Simulation summary

When the (100) surface of FeB-type HfSi (6.8 Å film) is calculated with MACE-MPA-0 (machine-learned potential), the specific surface energy is 2.26 J m⁻².